Calculated properties

TiB2 (titanium diboride) (space group C2/m) was studied in r2SCAN, where its ΔEf equals -0.77 eV per atom. In experiments on TiB2 (AlB2 type, P6/mmm), the formation enthalpy is -323.84 kJ/mol (298 K).
Within r2SCAN, LiZn2Ta2F15 (space group P3c1) is found to have a ΔEf of -3.19 eV per atom.
Ta6RhSe2 (space group I4/mmm) was studied in r²SCAN+rVV10, where its ΔEf equals -0.44 eV per atom.
Within r2SCAN, Mg2NiPt (space group Fm-3m) (remark: the magnetic order is undecided) is found to have a maximum local magnetic moment of 0.56 μ_B, a magnetisation μ0M of 0.00 T, an unsigned degree of spin polarisation at EF of 0.00 % and a min(E_non-FM) − EFM of -1 meV per magnetic atom.
CuZn2AlS4 (space group I-42m) (slab: large) was studied in RPBE, where its *CO adsorption energy ΔE from RPBE equals -0.63 eV.
Within r2SCAN, Ruddlesden-Popper Ba2RuO4 is found to have a ⟨γ⟩_Wulff of 0.68 J/m^2, a percentage of total facet area from the dominant form in the equilibrium morphology of 48 %, a flatness of the crystal's equilibrium form of 1.66, a crystal elongation from the Wulff construction of 1, an equilibrium morphology sphericity of 0.82 and a formation energy of a 5 nm nanoparticle of -2.204 eV per atom.
NaZr3C2O2 (space group R-3m) was studied in r2SCAN, where its crystallographic density Dx equals 5.74 g/cm³, its cohesive energy equals 6.84 eV per atom and its density of states at the Fermi level equals 0.113 per eV per atom.
Within HSE06, Ba3CaTi4O12 (space group Im-3m) is found to have a computed bandgap of 3.26 eV.
Within r²SCAN+rVV10, rock-salt MnO (space group Fm-3m) is found to have a magnetic moment of 0.00 μB/atom.
Within HSE06, MnTi7O16 (space group P21/m) is found to have a computed bandgap of 3.32 eV.
Pt2Zn (space group I4/mmm) was studied in r2SCAN, where its magnetic moment equals 0.00 μB/atom.
The (21-31) surface of Cs6Pt5 (space group R-3) was studied in r2SCAN (remark: perhaps lowered by a distortion), where its E_surf equals 0.33 J/m^2.
Within r2SCAN, NiBe3 (space group Pm-3m) is found to have a crystallographic density Dx of 4.24 g/cm³, an E_compound − E_competing phases of 39 meV atom⁻¹, a cohesive energy of 4.27 eV per atom and a density of states at the Fermi level of 0.30 per eV per atom.
Within r2SCAN, the LuAgS2 (10-14) surface (space group R-3m) is found to have an E_surf of 0.46 J/m^2.
Within r2SCAN, Sr3IrO6 (space group P21/c) is found to have a crystallographic density Dx of 6.23 g/cm³, an E_compound − E_competing phases of 14 meV atom⁻¹ and a cohesive energy of 5.25 eV per atom.
Within r2SCAN, Ta2N3 (space group Ia-3) is found to have a computed bandgap of 0.00 eV.
P2O3 (space group P21) was studied in r²SCAN+rVV10, where its computed bandgap equals 2.46 eV.
Within r2SCAN, LiCo3O6 (space group C2/m) is found to have a compression modulus of 86 GPa.
the Gd5Rh11 (111) surface (space group F-43m) was studied in r2SCAN, where its E_surf equals 1.84 J/m^2.
Within r2SCAN, the beta-NdIr2Si2 (100) surface is found to have an E_surf of 1.75 J/m^2.
Within r2SCAN, NdGaN2 (space group I-42d) (remark: 4f moments left out) is found to have a magnetic moment of 0.00 μB/atom.
Fe6CoSb4 (space group P4/mmm) was studied in r2SCAN, where its maximum local magnetic moment equals 3.02 μ_B, its magnetisation μ0M equals 1.07 T, its unsigned degree of spin polarisation at EF equals 54 % and its min(E_non-FM) − EFM equals 77 meV per magnetic atom.
Within r²SCAN+U+rVV10, Cu5Al5GeO12 (space group P2/m) is found to have a G of 71 GPa and a Young's modulus E of 186 GPa.
Within r2SCAN, TaVAuC (space group P-3m1) is found to have a cell volume per atom of 13.8 Å³ per atom.
Within PBEsol, WFe2Be3 (space group P6/mmm) is found to have a crystallographic density Dx of 8.98 g/cm³, an E_compound − E_competing phases of 177 meV atom⁻¹ and a density of states at the Fermi level of 0.64 per eV per atom.
The (01-12) surface of LaTa2O6 (space group R32) was studied in r2SCAN, where its E_surf equals 1.18 J/m^2.
Within RPBE, the Au4Ge3P5 (100) surface (space group Pc) is found to have a hydrogen adsorption energy calculated with the RPBE functional of -0.32 eV, a chlorine adsorption energy calculated with the RPBE functional of -0.99 eV and a DFT-RPBE ΔΔE_ads(H − Cl) of 0.67 eV.
Rb2FeSi3O9 (space group P-1) was studied in r²SCAN+U, where its G equals 34 GPa and its Young's modulus E equals 89 GPa.
Within r2SCAN, Li4Mg3O5 (space group R-3m) is found to have a cell volume per atom of 8.5 Å³ per atom.
Within r²SCAN+rVV10, CuCrP2Se6 (space group C2) is found to have a crystallographic density Dx of 4.88 g/cm³, an E_compound − E_competing phases of -19 meV atom⁻¹ and a cohesive energy of 3.45 eV per atom.
Within r2SCAN, Al2VO5 (space group Cmcm) is found to have a G of 109 GPa and a Young's modulus E of 279 GPa.
Within RPBE, a (100) slab of RhTe (rhodium monotelluride) (space group P21/c) (slab: large) is found to have a hydrogen adsorption energy calculated with the RPBE functional of 0.09 eV, a *CH3 adsorption energy ΔE from RPBE of 1.46 eV and an E_ads(H) − E_ads(CH3) (RPBE) of -1.38 eV.